Computed values

monoclinic Au6Ag2Zn3(001) slab (C2/m), 10.3 Å film by PET-OMat-S (machine-learned potential) → surface energy 1.02 J/m2
trigonal NiAgCu4(10-10) slab (P-3m1), 9.0 Å film by EAM (force field) → surface energy 1.39 J/m2